crystal  space group  method  remark  energy relative to the composition-weighted average of CuSiO3 and CuSiS3 in their Pmma forms [meV per atom]
orthorhombic CuSiSO2  No. 26  PBEsol+D3(BJ)  doubtful: it includes the strain energy of another functional's geometry  5.164
orthorhombic Cu2Si2S3O3  No. 25  r²SCAN+SOC  doubtful: it includes the strain energy of another functional's geometry  131.3